DFT results

With r2SCAN on HSE06 geometries, we obtain for a Cr substitutional on Si (CrSi) in beta-trisilicon tetranitride (charge -1, spin 3/2, about Cs symmetry, nucleus: N with 2 Si at 1.70 Å and 1 Cr at 1.89 Å, 1.89 Å from the atom with the most spin) (remark: in a test radical the isotropic part was over 25% off the all-electron value) an isotropic ¹⁴N hfcc of -3.58 MHz and a ¹⁴N dipolar HFCC A_dip (A∥ = A_iso + 2A_dip) of -0.27 MHz.
With HSE06, we obtain for the Al-N pair (Al_{Ga}–N_{i}) in wurtzite gallium mononitride (charge 0, spin 1/2, about C1 symmetry, nucleus: N with 1 N at 1.36 Å, 1 Al at 1.85 Å and 1 Ga at 1.86 Å, part of the defect and with the most spin) an isotropic ¹⁴N hfcc of 22.9 MHz, a ¹⁴N dipolar HFCC A_dip (A∥ = A_iso + 2A_dip) of 30.0 MHz, a quadrupolar coupling constant CQ for nitrogen-14 of -4.20 MHz, a η_EFG of 0.23, a site spin magnetisation (Voronoi-cell integration) of 0.570 electrons and a s-orbital spin population in the atom's PAW sphere of 0.015 electrons.